The initial uptake of methoxo(methyl)bis(methylcyclopentadienyl)hafnium after the inhibitor aniline (100 Pa; a layer with a one-molecule gap in each cell wherever it stays) on pristine Cu(111) compared to a-SiO2 with a surface OH density of 4.1 per nm² (precursor at 10 Pa) was studied in transition-state theory on optB88-vdW//r2SCAN+rVV10 (no better than guessing on published processes) (remark: r2SCAN+rVV10 missed its lab check on sticking probabilities; first steps on ideal surfaces, not a film's selectivity; one patch of a glass that a learned potential made; the limits are for a further step that takes 1 s or no time; the reference surface relaxed to a lower form; the slab has a lower form; this approach missed its lab check on selectivity; uptake on Cu(111) is rough), where its lower bound on log10(r_uptake on Cu(111) / r_uptake on SiO2) at 150 °C equals -10.3, its lower bound on log10(r_uptake on Cu(111) / r_uptake on SiO2) at 250 °C equals -9.7, its lower bound on log10(r_uptake on Cu(111) / r_uptake on SiO2) at 350 °C equals -9.2, its upper limit of the common logarithm of the uptake rate on Cu(111) divided by that on SiO2, 150 °C equals -2.1, its upper limit of the common logarithm of the uptake rate on Cu(111) divided by that on SiO2, 250 °C equals -3.1 and its upper limit of the common logarithm of the uptake rate on Cu(111) divided by that on SiO2, 350 °C equals -3.6.